{"compound": "clean Si(001)-(2×1) surface", "system": "reaction SiH2Cl2(g) → SiHCl2* + H* (dissociative adsorption) at facing atoms of two dimer rows (bare Si and bare Si), 2.36 nm² supercell", "method": "r²SCAN+rVV10", "zero-point energy correction to the activation energy from the adsorbed state [eV]": -0.01, "ZPE correction to the transition state energy, referenced to the separated reactants [eV]": -0.01, "ΔZPE_ads before reaction [eV]": 0.01}
{"compound": "clean Si(001)-(2×1) surface", "system": "reaction Si3H8(g) → SiH(SiH3)2* + H* (dissociative adsorption) at neighbouring atoms of two dimers in one row (bare Ge and bare Ge), 2.36 nm² supercell", "method": "r²SCAN+rVV10", "zero-point energy correction to the activation energy from the adsorbed state [eV]": -0.09, "ZPE correction to the transition state energy, referenced to the separated reactants [eV]": -0.07, "ΔZPE_ads before reaction [eV]": 0.02}
{"compound": "α-cristobalite SiO2(101) with 2.4 OSiMe3 and 2.4 OH per nm²", "system": "reaction O-H* + SiMe3(NMe2) → O-SiMe3* + HNMe2 (first ligand exchange), 1.63 nm² cell", "method": "r²SCAN+rVV10", "zero-point energy correction to the activation energy from the adsorbed state [eV]": 0.03, "ZPE correction to the transition state energy, referenced to the separated reactants [eV]": 0.04, "ΔZPE_ads before reaction [eV]": 0.00, "ZPE contribution to the overall reaction energy, with reactants and products both at infinite separation [eV]": 0.06}